β-Si3N4(0001) with 6.0 NH2 and 6.0 NH per nm², N atom (in F4H3MoN2; bonded to 2 H and N; donating an H bond to F) of the adsorbed product of the step N-MoF5* + N2H4 → N-MoF4(NHNH2)* + HF (earlier: MoF6 binds at N-H and loses F as HF), coverage 0.67 per nm² | HSE06 ΔSCF on r2SCAN+rVV10 geometries (remark: its lab check passed, but had no case like this; the product may have lower forms) | N 1s core-electron binding energy (CEBE) from the adsorbate-free substrate's vacuum level on a scale anchored to one measured line 403.60 eV | XPS chemical shift of N 1s from the substrate component 3.17 eV